clean Cu(100), reaction Ru(tmm)(CO)3 → Ru(tmm)(CO)2* + CO* (Ru(tmm)(CO)3 = tricarbonyl(trimethylenemethane)ruthenium) at a full inhibitor layer of butanethiol (bound by BuSH → C4H9S* + ½ H2; 5.9 per nm²), 1.01 nm² cell, gas at 10 Pa | transition-state theory on r2SCAN+rVV10 (remark: not checked against measurements; a higher saddle may lie on the way; a product has no bond to the surface, and might desorb; a surface atom is drawn up, over an unknown barrier; an unconfirmed saddle; with estimated vibrations) | decadic logarithm of the reverse reaction rate constant, k in s⁻¹, at 250 °C: 8.2
clean TiN (100) facet, reaction [CH3O]* + Mo(CO)6 → [CH3O]Mo(CO)5* + CO at a full inhibitor layer of trimethoxy(propyl)silane (bound by Si(nPr)(OMe)3 → SiC5H13O2* + CH3O*; 1.7 per nm²), less one molecule per cell,, 1.78 nm² cell, gas at 10 Pa | transition-state theory on r2SCAN+rVV10 (remark: not checked against measurements; an upper limit; with estimated vibrations) | decadic logarithm of the reaction probability per incident molecule at 250 °C: 0.0
clean Ru(0001), bis(cyclopentadienyl)dimethylhafnium adsorbed on a full inhibitor layer of acetylacetone (enol) (bound by Hacac → C5H7O2* + ½ H2; 2.5 per nm²), 1.57 nm² cell | transition-state theory on rev-vdW-DF2//r2SCAN+rVV10 (remark: not checked against measurements; with estimated vibrations) | Arrhenius activation energy of molecular desorption at 250 °C: 0.70 eV | log10 k_des (k_des in s⁻¹) for desorption of the intact molecule at 150 °C: 9.5 | log10 k_des (k_des in s⁻¹) for desorption of the intact molecule at 250 °C: 11.1 | log10 k_des (k_des in s⁻¹) for desorption of the intact molecule at 350 °C: 12.2
wurtzite CoO(0001) with 5.7 bridging OH per nm² (a model of cobalt's native oxide), reaction O-H* + Ru(tmm)(CO)3 → O-Ru(CO)3(tmm·H)* (Ru(tmm)(CO)3 = tricarbonyl(trimethylenemethane)ruthenium) at a full inhibitor layer of aniline (bound by aniline + OH* → C6H6N* + H2O; 3.6 per nm²), less one molecule per cell,, 1.40 nm² cell, gas at 10 Pa | transition-state theory on HSE06-D3(BJ)//r2SCAN+rVV10 (remark: not checked against measurements; a higher saddle may lie on the way; an unconfirmed saddle; other bonds change too; the product can fall back, so it assumes a further step that takes 1 s; with estimated vibrations) | base-10 logarithm of the per-site net rate in s⁻¹ at 150 °C, assuming no competing reactions: -14.6 | base-10 logarithm of the per-site net rate in s⁻¹ at 250 °C, assuming no competing reactions: -14.4 | base-10 logarithm of the per-site net rate in s⁻¹ at 350 °C, assuming no competing reactions: -14.3
amorphous HfO2 with 6.7 F per nm², reaction [C2H6N]* + MoO2Cl2 → Cl* + [C2H6N]MoO2Cl at a full inhibitor layer of (dimethylamino)trimethylsilane (bound by SiMe3(NMe2) + F* → C2H6N* + SiC3H9F; 2.5 per nm²), 1.19 nm² cell | rev-vdW-DF2//r2SCAN+rVV10 (remark: not checked against measurements; one patch of a glass that a learned potential made; the slab has a lower form) | ΔE, separated reactants → adsorbed products: 0.01 eV | ΔE, separated reactants → separated products: -0.62 eV
amorphous Si3N4 surface with 4.3 NH2 nm⁻² and 4.3 NH nm⁻², reaction N-H* + HfCl4 → N-HfCl3* + HCl at a full inhibitor layer of pinacolborane (bound by HBpin + H* → BC6H12O2* + H2; 1.7 per nm²), less one molecule per cell,, 1.16 nm² cell | HSE06-D3(BJ)//r2SCAN+rVV10 (remark: not checked against measurements; its edge-sharing tetrahedra may be unusually reactive; one patch of a glass that a learned potential made; the slab has a lower form) | energy of the transition state with respect to the separated reactants: -1.43 eV | barrier height measured from the adsorbed state: 0.87 eV | TS energy on the inhibited surface relative to that on the uninhibited surface, each at its best site: 0.06 eV | ΔE, separated reactants → adsorbed products: -1.56 eV | ΔE, separated reactants → separated products: -0.97 eV
clean W(110), reaction Mo(NtBu)2(NMe2)2 → Mo(NtBu)2(NMe2)* + NMe2* (Mo(NtBu)2(NMe2)2 = bis(tert-butylimido)bis(dimethylamido)molybdenum) at a full inhibitor layer of aniline (bound by aniline → C6H6N* + ½ H2; 2.7 per nm²), less one molecule per cell,, 1.48 nm² cell | r2SCAN+rVV10 (remark: an unconfirmed saddle) | Bader charge on the reacting Mo atom in the transition state: 1.90 e | Bader charge on the reacting N atom in the transition state: -1.20 e
amorphous SiO2 with 4.1 OH/nm², reaction O-[C3H9Si]* + Co(iPr-amd)2 → O-Co(iPr-amd)* + [C3H9Si]iPr-amd (Co(iPr-amd)2 = bis(N,N'-diisopropylacetamidinato)cobalt) at a full inhibitor layer of (dimethylamino)trimethylsilane (bound by SiMe3(NMe2) + H* → SiC3H9* + C2H7N; 2.8 per nm²), less one molecule per cell,, 1.45 nm² cell | HSE06-D3(BJ)//r2SCAN+rVV10 (remark: not checked against measurements; a higher saddle may lie on the way; an unconfirmed saddle; one patch of a glass that a learned potential made; the slab has a lower form) | energy of the transition state with respect to the separated reactants: 2.73 eV | barrier height measured from the adsorbed state: 3.58 eV
OH-terminated wurtzite ZnO(0001) with a bridging hydroxyl density of 5.6 nm⁻², reaction HfCl4 → HfCl3* + Cl* at a full inhibitor layer of (dimethylamino)trimethylsilane (bound by SiMe3(NMe2) + H* → SiC3H9* + C2H7N; 2.8 per nm²), 1.44 nm² cell, gas at 10 Pa | transition-state theory on rev-vdW-DF2//r2SCAN+rVV10 (remark: not checked against measurements; a product has no bond to the surface, and might desorb; a surface atom is drawn up, over an unknown barrier; the polar slab has an unscreened field; the product can fall back, so it assumes a further step that takes 1 s; with estimated vibrations) | base-10 logarithm of the per-site net rate in s⁻¹ at 150 °C, assuming no competing reactions: -14.0 | base-10 logarithm of the per-site net rate in s⁻¹ at 250 °C, assuming no competing reactions: -11.6 | base-10 logarithm of the per-site net rate in s⁻¹ at 350 °C, assuming no competing reactions: -10.3
model ruthenium native oxide, disordered RuO2 on Ru(0001), OH density 3.8 per nm², reaction [C4H9S]* + MoCl5 → Cl* + [C4H9S]MoCl4 at a full inhibitor layer of butanethiol (bound by BuSH + OH* → C4H9S* + H2O; 3.8 per nm²), 1.57 nm² cell | r2SCAN+rVV10 (remark: an unconfirmed saddle; one patch of a glass that a learned potential made) | TS bond length of the reacting Mo–S pair: 3.60 Å | TS bond length of the reacting Mo–Cl pair: 2.40 Å | TS bond length of the reacting Cl–Ru pair: 3.96 Å | TS bond length of the reacting S–Ru pair: 4.42 Å
amorphous WO3 with 4.1 OH per nm² (a model of tungsten's native oxide), carrying the product of O-H* + Ru(C6H6)(chd) → O-Ru(C6H6)(chd·H)*, H2 adsorbed, 1.46 nm² cell, gas at 10 Pa | transition-state theory on HSE06-D3(BJ)//r2SCAN+rVV10 (remark: not checked against measurements; one patch of a glass that a learned potential made) | log10 of the equilibrium fractional coverage of the molecular (non-dissociated) precursor state at 250 °C, ignoring its reactions: -6.8
bare C54 TiSi2(001) surface, reaction C4H10O3P* + H2 → BuPO3H2 + H* at a full inhibitor layer of butylphosphonic acid (bound by BuPO3H2 → PC4H10O3* + H*; 3.8 per nm²), 1.57 nm² cell | optB88-vdW//r2SCAN+rVV10 (remark: r2SCAN+rVV10 missed its lab check on layers' densities and losses; the slab has a lower form) | ΔE, separated reactants → adsorbed products: 0.68 eV | ΔE, separated reactants → separated products: 3.91 eV | ΔE, separated reactants → separated products, annealed surface: 3.31 eV | desorption energy of the gaseous by-product: 3.23 eV
Cu2O(100) with 5.6 bridging OH/nm² (model of native copper oxide), bis(ethylcyclopentadienyl)ruthenium adsorbed on a full inhibitor layer of 3-hexyne (bound by hexyne + H* → C6H11*; 2.8 per nm²), less one molecule per cell,, 1.43 nm² cell | transition-state theory on rev-vdW-DF2//r2SCAN+rVV10 (remark: not checked against measurements; with estimated vibrations) | Arrhenius activation energy of molecular desorption at 250 °C: 0.82 eV | log10 k_des (k_des in s⁻¹) for desorption of the intact molecule at 150 °C: 8.4 | log10 k_des (k_des in s⁻¹) for desorption of the intact molecule at 250 °C: 10.3 | log10 k_des (k_des in s⁻¹) for desorption of the intact molecule at 350 °C: 11.6
amorphous TiO2 with 4.1 OH per nm², carrying the product of O-H* + RuCp2 → O-Ru(C5H5)* + CpH, reaction Ru(C5H5)* + H2 → RuH* + CpH, 1.46 nm² cell, gas at 10 Pa | transition-state theory on HSE06-D3(BJ)//r2SCAN+rVV10 (remark: not checked against measurements; a higher saddle may lie on the way; includes a rearrangement of the surface; one patch of a glass that a learned potential made; the adsorbed and transition states count from slightly different forms of the surface; the reference surface relaxed to a lower form; with estimated vibrations) | log10 of the first-order rate constant for reaction of the adsorbed species, in s⁻¹, at 250 °C: -0.9
amorphous Si2N2O with 1.7 NH2, 3.4 OH and 3.4 NH per nm², reaction N-H* + Hf(NMe2)4 → N-Hf(NMe2)3* + HNMe2 (Hf(NMe2)4 = tetrakis(dimethylamido)hafnium) at a full inhibitor layer of (dimethylamino)trimethylsilane (bound by SiMe3(NMe2) + H* → SiC3H9* + C2H7N; 2.5 per nm²), 1.18 nm² cell, gas at 10 Pa | transition-state theory on optB88-vdW//r2SCAN+rVV10 (remark: not checked against measurements; its edge-sharing tetrahedra may be unusually reactive; one patch of a glass that a learned potential made; the slab has a lower form; with estimated vibrations) | base-10 logarithm of the per-site net rate in s⁻¹ at 150 °C, assuming no competing reactions: -24.8 | base-10 logarithm of the per-site net rate in s⁻¹ at 250 °C, assuming no competing reactions: -21.8 | base-10 logarithm of the per-site net rate in s⁻¹ at 350 °C, assuming no competing reactions: -19.8
clean Mo(110), reaction CoCp2 → Co(C5H5)* + C5H5* (CoCp2 = bis(cyclopentadienyl)cobalt), 1.12 nm² cell, gas at 10 Pa | transition-state theory on rev-vdW-DF2//r2SCAN+rVV10 (remark: this method missed its lab check on sticking probabilities; crowded by its periodic images; from a constrained structure, not a true saddle; the adsorbed molecule has a nearly broken bond; with estimated vibrations) | log10 of the first-order rate constant for reaction of the adsorbed species, in s⁻¹, at 250 °C: 0.2
native oxide of molybdenum, modeled as amorphous MoO3 with 4.1 OH per nm², reaction MoCp2H2 → MoH(C5H5)2* + H* (MoCp2H2 = bis(cyclopentadienyl)dihydridomolybdenum), 1.46 nm² cell, gas at 10 Pa | transition-state theory on rev-vdW-DF2//r2SCAN+rVV10 (remark: this method missed its lab check on sticking probabilities; one patch of a glass that a learned potential made; the path was followed in a higher electronic state) | log10 of the first-order rate constant for reaction of the adsorbed species, in s⁻¹, at 250 °C: 5.1
clean Pt(111), reaction HfCl4 → HfCl3* + Cl* at a full inhibitor layer of butylphosphonic acid (bound by BuPO3H2 → PC4H10O3* + ½ H2; 4.8 per nm²), less one molecule per cell,, 1.67 nm² cell | rev-vdW-DF2//r2SCAN+rVV10 (remark: not checked against measurements; the reference layer relaxed to a lower form) | ΔE, separated reactants → adsorbed products: -1.78 eV
bare Co(0001), tricarbonyl(trimethylenemethane)ruthenium adsorbed on a full inhibitor layer of butylphosphonic acid (bound by BuPO3H2 → PC4H10O3* + ½ H2; 5.4 per nm²), 1.47 nm² cell | r2SCAN+rVV10 (remark: not checked against measurements) | molecular ΔE_ads (negative for binding): -0.34 eV
bare Ge(100), with buckled dimers (p(2×2)), (tert-butyl)phosphine adsorbed, 1.28 nm² cell, gas at 10 Pa | transition-state theory on r2SCAN+rVV10 | log10 of the equilibrium fractional coverage of the molecular (non-dissociated) precursor state at 250 °C, ignoring its reactions: 0.0
amorphous Al2O3 with 7.2 OH/nm², reaction Ru(acac)3 → Ru(acac)2* + acac* (Ru(acac)3 = tris(acetylacetonato)ruthenium), 2.22 nm² cell | optB88-vdW//r2SCAN+rVV10 (remark: r2SCAN+rVV10 missed its lab check on barriers; a lower, reacted state exists; one patch of a glass that a learned potential made; the slab has a lower form) | barrier height measured from the adsorbed state: 2.10 eV
hydroxylated (0001) surface of hexagonal La2O3 with 10.0 OH groups per nm², reaction HfCl4 → HfCl3* + Cl* at a full inhibitor layer of butanethiol (bound by BuSH + OH* → C4H9S* + H2O; 5.8 per nm²), less one molecule per cell,, 1.20 nm² cell | ωB97M-V//r2SCAN+rVV10 (remark: not checked against measurements; other bonds change too; the inhibitors move aside, over an unknown barrier; the slab has a lower form; the surface has many forms, and lower ones may exist) | ΔE, separated reactants → adsorbed products: -1.54 eV